formula, case, method, remark, isotropic ¹¹⁹Sn hyperfine coupling constant A_iso [MHz], A_dip(¹¹⁹Sn) (A∥ = A_iso + 2A_dip) [MHz]
rutile tin(IV) oxide, "tin-site gallium, charge +1, spin 1, about C2v symmetry, nucleus: Sn with 6 O at 2.05 to 2.09 Å, 3.57 Å from the atom with the most spin, mean of 4 alike", r2SCAN on HSE06 geometries, the isotropic part lacks core polarization, 19.3, -0.54
α-quartz silicon(IV) oxide, "complex formed by oxygen-site nitrogen and silicon-site tin, charge 0, spin 1/2, about C1 symmetry, nucleus: Sn with 3 O at 1.91 to 1.92 Å and 1 N at 1.99 Å, part of the defect, 1.99 Å from the atom with the most spin", HSE, the isotropic part lacks core polarization, 507, -13.6